DFT results

With vdW-DF3-opt1, we obtain for hexagonal ZrNiCuAl (P-6m2) an electronic DOS in a window of about ±0.2 eV centered on the Fermi energy of 0.630 states/eV per atom.